{"compound": "rhombohedral SrAlGeO6B", "space_group": "#148", "method": "HSE06", "calculated least direct gap [eV]": 5.72}
{"compound": "monoclinic In10Rb3Sb7", "space_group": "#9", "method": "HSE06", "calculated least direct gap [eV]": 0.51}
{"compound": "orthorhombic ordered Rb0.5K0.5Si3As3", "space_group": "#26", "method": "HSE06", "calculated least direct gap [eV]": 2.02}
{"compound": "triclinic Nb5Ti4Li5SiO25", "space_group": "#1", "method": "HSE06", "calculated least direct gap [eV]": 3.97}
{"compound": "rock-salt PbSe", "space_group": "Fm-3m", "method": "HSE06", "calculated least direct gap [eV]": 0.72, "experimental value": "smallest direct gap 0.29 eV (rocksalt, 300 K, direct)"}
{"compound": "orthorhombic LuFrO2", "space_group": "#61", "method": "HSE06", "calculated least direct gap [eV]": 4.29}
{"compound": "NaInSb2", "space_group": "P21", "method": "HSE06", "calculated least direct gap [eV]": 1.23}
{"compound": "orthorhombic Li2RbI2Br", "space_group": "#31", "method": "HSE06", "calculated least direct gap [eV]": 5.10}